DFT results

K4Ac3PuS8 [R-3m] by r2SCAN+rVV10 => saturation magnetization 0.12 T
NaV$_{4}$O$_{8}$ [Cm] by r2SCAN+U => electron effective mass m$_{e}$* along the b direction 3.9 m_0, electron effective mass at 14° from the normal to the ab plane 8.9 m_0, effective mass m$_{n}$* for electrons 14° away from the a axis 24 m_0
Zr3PdZn2 [P4/mmm] by r2SCAN => mean atoms-in-molecules (AIM) charge on Zr 1.23 e, mean atoms-in-molecules (AIM) charge on Pd -1.53 e, mean atoms-in-molecules (AIM) charge on Zn -1.08 e
CaPt$_{2}$Au$_{10}$ [Fmmm] by r2SCAN => DOS(E$_{F}$) 0.26 per eV per atom
FeRu$_{5}$ [Amm2] by r2SCAN => minimum Fe–Ru interatomic distance 2.62 angstrom, closest Ru–Ru contact distance 2.63 angstrom
SrV$_{2}$O$_{2}$F$_{8}$ [C2/m] by r2SCAN+rVV10 => Bader volume averaged over Sr sites 16.6 Å3, Bader volume averaged over V sites 6.5 Å3, Bader volume averaged over O sites 16.9 Å3, Bader volume averaged over F sites 14.6 Å3
Rb$_{4}$IrO$_{4}$ [I4/m] by HSE06 => calculated smallest direct gap 2.45 eV
KLiCdS$_{2}$ [C2/m] by r2SCAN+rVV10 shifted to the HSE06 gap => threshold energy for direct absorption of 1 per micrometer 3.09 eV, calculated absorption onset energy minus bandgap 0.06 eV, threshold energy for direct absorption of 10 per micrometer 4.08 eV, optical absorption coefficient for vertical transitions at a wavelength of 589 nm 0.00 per μm, ideal solar cell efficiency for a 0.5 μm thick absorber with direct absorption only 3.6 %
La$_{3}$Rh$_{8}$Au [R$\bar{3}$m] by HSE06 => calculated E$_{g}$ 0.00 eV
Cu$_{2}$MgSiSe$_{2}$S$_{2}$ [Fmm2] by r2SCAN => energy separation between the two highest valence bands 0.00 eV
FeCu2 [I4/mmm] by r2SCAN => Bader volume averaged over Fe sites 11.4 Å3, Bader volume averaged over Cu sites 11.8 Å3
Y3Pt2Ge3 [Cmcm] by r2SCAN => unscreened Drude ħω_p 2.84 eV, minimum principal-axis bare plasma energy ħω_p,min 2.14 eV, lowest plasmon energy 15.45 eV, total solar absorptance of an opaque surface 51 %, fraction of daylight transmitted by a 10-nm-thick film 29 %, hyperbolic bandwidth 0.00 eV
MnAu [P4/mmm] by r2SCAN => EFG tensor eigenvalue V$_{zz}$ for Mn 0.21 ×10²¹ V/m², (V$_{xx}$ − V$_{yy}$)/V$_{zz}$ at the Mn site 0.00, magnitude of the Mn quadrupole coupling constant 1.65 MHz, highest NQR transition frequency for Mn 0.495 MHz
LiFeGe$_{2}$O$_{6}$ [C2/c] by r2SCAN+U => Bader volume averaged over Li sites 3.5 Å3, Bader volume averaged over Fe sites 7.7 Å3, Bader volume averaged over Ge sites 7.5 Å3, Bader volume averaged over O sites 14.6 Å3
MoCrMn$_{4}$ [F$\bar{4}$3m] by r2SCAN (remark: metallic, and in good metals electrons carry most of the heat) => B/G 1.12, longitudinal sound velocity 5.15 km s⁻¹, v$_{t}$ 3.28 km s⁻¹, v$_{m}$ 3.61 km s⁻¹, Debye temperature 448 K, κ$_{L}$,min 1.1 W/mK
Ca$_{3}$La$_{4}$ [I4/mmm] by r2SCAN (remark: metallic, and in good metals electrons carry most of the heat) => B/G 1.69, longitudinal sound velocity 3.03 km s⁻¹, v$_{t}$ 1.74 km s⁻¹, v$_{m}$ 1.94 km s⁻¹, Debye temperature 168 K, κ$_{L}$,min 0.31 W/mK